{"compound": "amorphous form of InGaZnO4", "system": "O atom (bonded to 1 In, 1 Ga and 1 Zn; to 2 In, 1 Ga and 1 Zn without the defect; 2.54 Å from the defect) at an O vacancy holding two H (charge +2; as one H on metal and a hydroxyl; the missing O was bonded to 2 In and 1 Zn; nearest metals In at 2.0 Å, In at 2.3 Å, Zn at 2.7 Å, Ga at 3.4 Å and Ga at 3.6 Å)", "method": "LAK on r²SCAN geometries", "remark": "such values missed their lab check; a learned potential made the glass; the structure isn't a minimum in HSE06", "quadrupole coupling C_Q of ¹⁷O [MHz]": 3.59}